* HfTi2V6Mn3 in Immm, -3.6% equibiaxial strain in (001): PET-OMat-S (machine-learned potential) energy relative to the unstrained structure 35.42 meV atom⁻¹, mean in-plane stress (negative in compression) -11.73 GPa
* Al4NAs3 in Amm2, (010) plane strained biaxially by +3%, remaining dimensions unchanged: DFT (r2SCAN) energy relative to the unstrained structure 19.95 meV atom⁻¹, mean in-plane stress (negative in compression) 5.226 GPa
* YBi3O4Se2 in Amm2, -0.5% equibiaxial strain in (001): DFT (r2SCAN) energy relative to the unstrained structure 0.573 meV atom⁻¹, mean in-plane stress (negative in compression) -1.067 GPa
* SnS2 in Fd-3m, -2.4% strain applied along the [001] axis: DFT (PBEsol) energy relative to the unstrained structure 2.031 meV atom⁻¹, axial stress under uniaxial loading (tensile positive) -1.148 GPa
* wurtzite InN in P63mc, +3.6% [1-100]/[11-20] shear strain: PET-OMAD-S+D3(BJ) (machine-learned potential) energy relative to the unstrained structure 2.912 meV atom⁻¹, shear stress τ 1.709 GPa
* LaYO3 in P3m1, -1.5% biaxial strain in the (0001) plane: PET-OMat-S (machine-learned potential) energy relative to the unstrained structure 5.363 meV atom⁻¹, mean in-plane stress (negative in compression) -3.832 GPa
* YClBr2 in C2/m, +1.5% equibiaxial strain in (001): r²SCAN+D3(BJ) energy relative to the unstrained structure 1.813 meV atom⁻¹, mean in-plane stress (negative in compression) 0.559 GPa
* In2AlN3 in P3m1, -1.5% uniaxial strain along [0001]: DFT (PBEsol) energy relative to the unstrained structure 2.690 meV atom⁻¹, axial stress under uniaxial loading (tensile positive) -3.969 GPa
* ilmenite-type CaSnO3, under uniaxial strain of -3% in the [11-20] direction, other dimensions fixed: r²SCAN+D3(BJ)-ATM energy relative to the unstrained structure 9.822 meV atom⁻¹, axial stress under uniaxial loading (tensile positive) -7.968 GPa
* PbSnSSe in P2/m, -1.5% uniaxial strain along [100]: optB88-vdW energy relative to the unstrained structure 0.913 meV atom⁻¹, axial stress under uniaxial loading (tensile positive) -0.723 GPa
* Hg5SSeTe3 in R3m, +2% strain applied along the [0001] axis: DFT (PBEsol) energy relative to the unstrained structure 2.227 meV atom⁻¹, axial stress under uniaxial loading (tensile positive) 1.150 GPa
* Cd3Hg3Se5Te in P3m1, -1.5% equibiaxial strain in (10-10): DFT (LDA) energy relative to the unstrained structure 2.654 meV atom⁻¹, mean in-plane stress (negative in compression) -1.021 GPa
* rhombohedral KNbO3 in R3m, +3% [11-20]/[1-100] shear strain: mBEEF energy relative to the unstrained structure 2.380 meV atom⁻¹, shear stress τ 1.903 GPa
* anatase TiO2 in I41/amd, +1.6% strain applied along the [001] axis: DFT (PBEsol) energy relative to the unstrained structure 0.939 meV atom⁻¹, axial stress under uniaxial loading (tensile positive) 1.661 GPa
* Al3P2As in I-4m2, +1% biaxial strain in the (110) plane: DFT (PBEsol) energy relative to the unstrained structure 1.504 meV atom⁻¹, mean in-plane stress (negative in compression) 1.153 GPa
* Li2MgHgF6 in R3, +1% strain applied along the [0001] axis: MACE-MPA-0 (machine-learned potential) energy relative to the unstrained structure 0.225 meV atom⁻¹, axial stress under uniaxial loading (tensile positive) 0.597 GPa
* CsPbBr3 in R-3c, +1.5% biaxial strain in the (0001) plane: DFT (r2SCAN) energy relative to the unstrained structure 1.702 meV atom⁻¹, mean in-plane stress (negative in compression) 0.447 GPa
* LiH in R3m, -4.5% biaxial strain in the (0001) plane: r²SCAN+D4 energy relative to the unstrained structure 12.48 meV atom⁻¹, mean in-plane stress (negative in compression) -6.067 GPa
* HfSi5C6 in R3, -1.5% equibiaxial strain in (0001): DFT (PBEsol) energy relative to the unstrained structure 7.725 meV atom⁻¹, mean in-plane stress (negative in compression) -7.525 GPa
* Ag in Fm-3m, +2% strain applied along the [110] axis: MEAM (force field) energy relative to the unstrained structure 1.698 meV atom⁻¹, axial stress under uniaxial loading (tensile positive) 1.523 GPa
* TaP in I41md, -3.6% strain applied along the [001] axis: HISS+SOC energy relative to the unstrained structure 16.15 meV atom⁻¹, axial stress under uniaxial loading (tensile positive) -9.433 GPa
* In4As2NP in Cm, +1% strain applied along the [001] axis: HISS+SOC energy relative to the unstrained structure 0.794 meV atom⁻¹, axial stress under uniaxial loading (tensile positive) 0.994 GPa
* AlBN2 in P3m1, +0.5% equibiaxial strain in (0001): DFT (PBEsol) energy relative to the unstrained structure 0.676 meV atom⁻¹, mean in-plane stress (negative in compression) 2.713 GPa
* In6NP4As in R3, +2% equibiaxial strain in (0001): GFN1-xTB (tight binding) energy relative to the unstrained structure 7.026 meV atom⁻¹, mean in-plane stress (negative in compression) 2.220 GPa